Computed values

Task: estimate the r2SCAN+D3(BJ) result for the (11-20) surface of KScO2 in P63/mmc (6.4 Å film).
Answer: surface energy 1.25 J/m2

Task: estimate the LDA result for the (100) surface of La2AlSi in P21/m (5.8 Å film) (remark: doubtful: it includes the strain energy of another functional's geometry).
Answer: surface energy 1.15 J/m2

Task: estimate the vdW-DF3-opt2 result for the (100) surface plane of Rh3CuGa4 in No. 139 (10.1 Å thick layer) (remark: doubtful: it includes the strain energy of another functional's geometry).
Answer: surface energy 1.37 J/m2

Task: estimate the MEAM (force field) result for the (110) surface plane of CrMn2Ni in No. 123 (8.2 Å thick layer).
Answer: surface energy 1.51 J/m2

Task: estimate the HSE06 result for the (100) surface plane of VPdAu in No. 107 (11.0 Å thick layer) (remark: doubtful: it includes the strain energy of another functional's geometry).
Answer: surface energy 1.44 J/m2

Q: What does HSE06 give for the (11-20) surface plane of TiPt3Si6 in No. 156 (3.8 Å thick layer) (remark: doubtful: it includes the strain energy of another functional's geometry)?
A: The surface energy is 1.34 J/m2.

Task: estimate the r2SCAN result for the (010) surface plane of PdCo3SiGe3 in No. 8 (3.6 Å thick layer).
Answer: surface energy 1.39 J/m2

Task: estimate the HSE06 result for the (110) surface plane of Ru2CuAl3 in No. 123 (8.6 Å thick layer) (remark: doubtful: it includes the strain energy of another functional's geometry).
Answer: surface energy 2.13 J/m2

Task: estimate the r2SCAN+rVV10 result for the (100) surface plane of AuCu2Zn in No. 119 (5.6 Å thick layer).
Answer: surface energy 1.67 J/m2

Q: What does LDA give for the (100) surface of TaCo5 in Cmmm (7.1 Å film) (remark: doubtful: it includes the strain energy of another functional's geometry)?
A: The surface energy is 3.69 J/m2.

Task: estimate the r2SCAN+SOC result for the (010) surface plane of BaCaSn in No. 62 (10.5 Å thick layer) (remark: doubtful: it includes the strain energy of another functional's geometry).
Answer: surface energy 0.67 J/m2

Q: What does PET-OMat-S (machine-learned potential) give for the (110) surface plane of CsInBr3 in No. 225 (12.1 Å thick layer)?
A: The surface energy is 0.09 J/m2.

Q: What does MACE-MPA-0 (machine-learned potential) give for the (110) surface plane of V3Mo2Ru in No. 123 (8.5 Å thick layer)?
A: The surface energy is 2.62 J/m2.

Task: estimate the r2SCAN result for the (001) surface plane of lanthanum diselenide in No. 14 (4.2 Å thick layer).
Answer: surface energy 0.47 J/m2

Q: What does r2SCAN give for the (010) surface plane of GaAlS2Se in No. 8 (7.5 Å thick layer)?
A: The surface energy is 0.41 J/m2.

Task: estimate the HSE06 result for the (010) surface plane of Ba2Y2O5 in No. 12 (6.4 Å thick layer).
Answer: surface energy 0.83 J/m2

Task: estimate the HSE06 result for the (010) surface of In5N2AsSb2 in Cm (6.0 Å film) (remark: doubtful: it includes the strain energy of another functional's geometry).
Answer: surface energy 0.47 J/m2

Task: estimate the HSE06 result for the (110) surface plane of Ca5PdAu4 in No. 123 (7.5 Å thick layer) (remark: doubtful: it includes the strain energy of another functional's geometry).
Answer: surface energy 0.64 J/m2

Task: estimate the r2SCAN result for the (0001) surface plane of Zn2Al3 in No. 164 (11.5 Å thick layer).
Answer: surface energy 0.72 J/m2

Q: What does GAM give for the (010) surface of alpha-PbO2 in Pbcn (5.9 Å film) (remark: doubtful: it includes the strain energy of another functional's geometry)?
A: The surface energy is 0.76 J/m2.

Q: What does optPBE-vdW give for the (101) surface plane of MoPt5Cu4 in No. 123 (10.9 Å thick layer) (remark: doubtful: it includes the strain energy of another functional's geometry)?
A: The surface energy is 1.95 J/m2.

Task: estimate the r2SCAN result for the (11-20) surface plane of EuCdPb in No. 186 (7.5 Å thick layer) (remark: doubtful: it includes the strain energy of another functional's geometry).
Answer: surface energy 0.74 J/m2

Task: estimate the PET-OMat-S (machine-learned potential) result for the (001) surface plane of plutonium monosilicide in No. 62 (8.4 Å thick layer).
Answer: surface energy 1.21 J/m2

Q: What does r2SCAN+D3(BJ)-ATM give for the (100) surface plane of zinc monoxide in No. 62 (14.2 Å thick layer)?
A: The surface energy is 1.05 J/m2.